Calculated properties

uncoated RuAl(110) substrate, ordered monolayer of the thiol C6H6S (R-SH → RS* + ½ H2, R = phenyl), 3.99 × 10¹⁴ molecules/cm², 2 per cell
functional: BEEF-vdW on rev-vdW-DF2 geometries
remark: this kind of calculation missed its lab check; r2SCAN+rVV10's magnetism here may be an artefact; such changes were mostly too negative; a ring has leant over, and binds through its carbons
coating-induced work function change: -1.51 eV

bare β-Mo2N(001), ordered monolayer of the thiol C6H6S (R-SH → RS* + ½ H2, R = phenyl), 3.69 molecules per nm², 2 per cell
functional: optB88-vdW on rev-vdW-DF2 geometries
remark: this kind of calculation missed its lab check; r2SCAN+rVV10's magnetism here may be an artefact; such changes were mostly too negative; noisy by about 0.05 eV; a ring has leant over, and binds through its carbons
coating-induced work function change: -0.88 eV

clean Cu(100), ordered monolayer of the alcohol C18H38O (R-OH → RO* + ½ H2, R = octadecyl), 3.94 × 10¹⁴ molecules/cm², 1 per cell
functional: BEEF-vdW on rev-vdW-DF2 geometries
remark: this kind of calculation missed its lab check; such changes were mostly too negative
coating-induced work function change: -0.51 eV

clean rutile GeO2 (110) surface, ordered monolayer of the sulfonic acid C18H38O3S (R-SO3H → RSO3* + H*, R = octadecyl, H* on a surface anion), 4.2 × 10¹⁴ molecules/cm², 3 per cell
functional: optB88-vdW on rev-vdW-DF2 geometries
remark: this kind of calculation missed its lab check; sensitive to the slab's thickness; such changes were mostly too negative; not every molecule is bonded to the surface; protons moved, so the layer isn't quite the equation's product
Φ_coated − Φ_uncoated (step in E_vac at zero band bending): -2.22 eV

clean Au(111), ordered monolayer of the phosphonic acid C7H9O3P (R-PO(OH)2 → RPO3H* + ½ H2, R = benzyl), 3.92 × 10¹⁴ molecules/cm², 2 per cell
functional: BEEF-vdW on rev-vdW-DF2 geometries
remark: this kind of calculation missed its lab check; such changes were mostly too negative; without the herringbone reconstruction
coating-induced work function change: -0.44 eV

clean Mo(110), ordered monolayer of the carboxylic acid C12H22O2 (R-COOH → RCOO* + ½ H2, R = undec-10-enyl), 4.09 × 10¹⁴ molecules/cm², 2 per cell
functional: rev-vdW-DF2
remark: this kind of calculation missed its lab check; such changes were mostly too negative; a carboxylate has bent over, and binds through its carbon too
coating-induced work function change: -0.53 eV

clean Pt(111), ordered monolayer of the phosphonic acid C4H11O3P (R-PO(OH)2 → RPO3H* + ½ H2, R = butyl), 3.75 × 10¹⁴ molecules/cm², 1 per cell
functional: rev-vdW-DF2
remark: this kind of calculation missed its lab check; such changes were mostly too negative
coating-induced work function change: -1.80 eV

clean rutile TiO2 (110) surface, ordered monolayer of the carboxylic acid C3H6O2 (R-COOH → RCOO* + H*, R = ethyl, H* on a surface anion), 2.61 × 10¹⁴ molecules/cm², 1 per cell
functional: r2SCAN+rVV10 on rev-vdW-DF2 geometries
remark: this kind of calculation missed its lab check; sensitive to the slab's thickness; such changes were mostly too negative
Φ_coated − Φ_uncoated (step in E_vac at zero band bending): -1.67 eV

α-Al2O3(1-102), hydroxylated with 4.1 singly coordinated (terminal) OH and 4.1 bridging OH per nm², ordered monolayer of the silanetriol C8H20O3Si (O-H* + R-Si(OH)3 → O-Si(OH)2R* + H2O, R = octyl), 4.11 × 10¹⁴ molecules/cm², 1 per cell
functional: r2SCAN+rVV10 on rev-vdW-DF2 geometries
remark: this kind of calculation missed its lab check; such changes were mostly too negative; the silanes aren't cross-linked; protons moved, so the layer isn't quite the equation's product
Φ_coated − Φ_uncoated (step in E_vac at zero band bending): 0.98 eV

clean Rh(111), ordered monolayer of the carboxylic acid C7H5F9O2 (R-COOH → RCOO* + ½ H2, R = 1H,1H,2H,2H-perfluorohexyl), 2.3 × 10¹⁴ molecules/cm², 1 per cell
functional: optB88-vdW on rev-vdW-DF2 geometries
remark: this kind of calculation missed its lab check; such changes were mostly too negative; noisy by about 0.05 eV
coating-induced work function change: -0.71 eV

theta-TaN(0001) terminated by Ta, ordered monolayer of the amine C10H6F17N (R-NH2 → RNH2*, R = 1H,1H,2H,2H-perfluorodecyl), 2.69 × 10¹⁴ molecules/cm², 1 per cell
functional: rev-vdW-DF2
remark: this kind of calculation missed its lab check; such changes were mostly too negative
coating-induced work function change: -1.26 eV

uncoated AlN(10-10) substrate, ordered monolayer of the thiol C2H6S (R-SH → RS* + H*, R = ethyl, H* on a surface anion), 4.32 × 10¹⁴ molecules/cm², 2 per cell
functional: r2SCAN+rVV10 on rev-vdW-DF2 geometries
remark: this kind of calculation missed its lab check; such changes were mostly too negative
Φ_coated − Φ_uncoated (step in E_vac at zero band bending): -0.47 eV

bare tetragonal SrTiO3(001), SrO-ended, ordered monolayer of the phosphonic acid C8H19O3P (R-PO(OH)2 → RPO3H* + H*, R = octyl, H* on a surface anion), 3.3 × 10¹⁴ molecules/cm², 1 per cell
functional: optB88-vdW on rev-vdW-DF2 geometries
remark: this kind of calculation missed its lab check; such changes were mostly too negative
Φ_coated − Φ_uncoated (step in E_vac at zero band bending): 1.93 eV

bare GaN(10-10), ordered monolayer of the sulfonic acid C12H26O3S (R-SO3H → RSO3* + H*, R = dodecyl, H* on a surface anion), 2.43 molecules per nm², 2 per cell
functional: r2SCAN+rVV10 on rev-vdW-DF2 geometries
remark: this kind of calculation missed its lab check; such changes were mostly too negative
Φ_coated − Φ_uncoated (step in E_vac at zero band bending): -0.42 eV

clean Al(111), ordered monolayer of the carboxylic acid C13H26O2 (R-COOH → RCOO* + ½ H2, R = dodecyl), 4.15 × 10¹⁴ molecules/cm², 2 per cell
functional: optB88-vdW on rev-vdW-DF2 geometries
remark: this kind of calculation missed its lab check; such changes were mostly too negative; noisy by about 0.05 eV; a thicker slab binds a little more weakly
coating-induced work function change: -1.53 eV

bare ZrN(100), ordered monolayer of the carboxylic acid C19H38O2 (R-COOH → RCOO* + ½ H2, R = octadecyl), 4.77 molecules per nm², 1 per cell
functional: r2SCAN+rVV10 on rev-vdW-DF2 geometries
remark: this kind of calculation missed its lab check; such changes were mostly too negative
coating-induced work function change: 0.27 eV

clean Ir(111), ordered monolayer of the alcohol C8H18O (R-OH → RO* + ½ H2, R = octyl), 4.49 × 10¹⁴ molecules/cm², 2 per cell
functional: rev-vdW-DF2
remark: this kind of calculation missed its lab check; such changes were mostly too negative
coating-induced work function change: -1.07 eV

clean Co(0001), ordered monolayer of the carboxylic acid C11H5F17O2 (R-COOH → RCOO* + ½ H2, R = 1H,1H,2H,2H-perfluorodecyl), 2.72 × 10¹⁴ molecules/cm², 1 per cell
functional: r2SCAN+rVV10 on rev-vdW-DF2 geometries
remark: this kind of calculation missed its lab check; such changes were mostly too negative
coating-induced work function change: 0.18 eV

clean (001) surface of monoclinic ZrO2, ordered monolayer of the phosphonic acid C18H39O3P (R-PO(OH)2 → RPO3H* + H*, R = octadecyl, H* on a surface anion), 3.73 × 10¹⁴ molecules/cm², 1 per cell
functional: rev-vdW-DF2
remark: this kind of calculation missed its lab check; such changes were mostly too negative; the surface may rebuild to a lower form; includes a rearrangement of the surface
Φ_coated − Φ_uncoated (step in E_vac at zero band bending): -1.28 eV

unpassivated tetragonal W2N(001) slab with the β-Mo2N structure, ordered monolayer of the amine C12H27N (R-NH2 → RNH2*, R = dodecyl), 5.46 × 10¹⁴ molecules/cm², 1 per cell
functional: r2SCAN+rVV10 on rev-vdW-DF2 geometries
remark: this kind of calculation missed its lab check; such changes were mostly too negative
coating-induced work function change: -2.54 eV

bare MgO(100), ordered monolayer of the alcohol C12H26O (R-OH → RO* + H*, R = dodecyl, H* on a surface anion), 4.55 molecules per nm², 2 per cell
functional: optB88-vdW on rev-vdW-DF2 geometries
remark: this kind of calculation missed its lab check; such changes were mostly too negative; protons moved, so the layer isn't quite the equation's product
Φ_coated − Φ_uncoated (step in E_vac at zero band bending): 0.03 eV

clean rutile SnO2 (110) surface, ordered monolayer of the phosphonic acid C10H6F17O3P (R-PO(OH)2 → RPO3H* + H*, R = 1H,1H,2H,2H-perfluorodecyl, H* on a surface anion), 3.11 × 10¹⁴ molecules/cm², 2 per cell
functional: rev-vdW-DF2
remark: this kind of calculation missed its lab check; sensitive to the slab's thickness; such changes were mostly too negative; a proton has passed between the heads, so the equation gives their average form
Φ_coated − Φ_uncoated (step in E_vac at zero band bending): -0.17 eV

clean Ag(111), ordered monolayer of the alcohol C8H18O (R-OH → RO* + ½ H2, R = octyl), 5.56 × 10¹⁴ molecules/cm², 2 per cell
functional: optB88-vdW on rev-vdW-DF2 geometries
remark: this kind of calculation missed its lab check; such changes were mostly too negative; noisy by about 0.05 eV
coating-induced work function change: -0.72 eV

uncoated TiC(100) substrate, ordered monolayer of the thiol C18H38S (R-SH → RS* + ½ H2, R = octadecyl), 4.29 × 10¹⁴ molecules/cm², 2 per cell
functional: optB88-vdW on rev-vdW-DF2 geometries
remark: this kind of calculation missed its lab check; such changes were mostly too negative; noisy by about 0.05 eV
coating-induced work function change: -1.85 eV